Simulation summary

At the PET-MAD-S 1.6 (machine-learned potential) level, Mo<sub>2</sub>W [P-1, no. 2] shows a heat of formation of 0.00 eV atom⁻¹.

According to TASK, eriochalcite (H<sub>4</sub>CuO<sub>2</sub>Cl<sub>2</sub>) (pressure: 5 GPa) (remark: doubtful) has a conduction-band effective mass of 2.34 m₀.

According to DFT (PBEsol), Bi<sub>2</sub>CoO<sub>6</sub> [P-31m, no. 162] has a net spin moment of 0.17 μ_B/atom.

At the DFT (r2SCAN) level, CuLa<sub>4</sub>O<sub>7</sub> [C2/m, no. 12] (-1.6% strain applied along the [100] axis) shows a unit-cell parameter a of 13.13 Å, a unit-cell edge length b of 4.079 Å, a lattice parameter c of 9.175 Å, a density of 6.704 g/cm3, a mean NN distance of 2.200 Å and a min. O–1NN distance of 1.897 Å.